Simulation summary

Formula; Space group; System; Theory; Adhesion work with the zinc (0001) surface predicted by a machine-learned interatomic potential on its own optimized geometry, without DFT optimization [J/m^2]; Wetting ratio with Zn(0001) from a machine-learned potential (structure relaxed with that potential, not with DFT); ML-potential excess energy per unit area of the interface with Zn(0001) (relaxed with the same potential only, not with DFT) [J/m^2]
intermetallic Ti6AlSn; P2_1/m; partner: Zn(0001), face: (0 1 0); a learned potential, on a structure that it relaxed and DFT didn't; 2.28; 1.896; 0.38